First-principles data

HSE06 on r²SCAN+rVV10 geometries predicts that SnS-structured monolayer GeSe (ε_biaxial = +2%, homogeneous +P to −P switching, clamped cell) (remark: not checked against measurements; not at this method's own saddle) has a FE switching barrier height of 411.92 meV per 4-atom cell.